bond scission of adsorbed CH₂CHCHCH₂ that gives CH₂CHCHCH* and H* on ruthenium (0001) | optB88-vdW//rev-vdW-DF2 (remark: not checked against measurements) | reaction energy (each species adsorbed separately): -0.27 eV
amorphous Si3N4 with 4.3 NH2 and 4.3 NH per nm², reaction SiH2I2 → SiH2I* + I*, 1.16 nm² cell | rev-vdW-DF2//r²SCAN+rVV10 (remark: r2SCAN+rVV10 missed its lab check on barriers; its edge-sharing tetrahedra may be unusually reactive; one patch of a glass that a learned potential made; the adsorbed molecule has a nearly broken bond; the slab has a lower form) | activation barrier (from the adsorbed state): 0.89 eV